Calculated properties

crystal	theory	remark	single-step enthalpy barrier at 298 K [kJ/mol]
gas-phase reaction SeH(vinyl) → SeH2 + C2H2	CCSD(T)//PBE0-D3(BJ)	not checked against measurements	328.5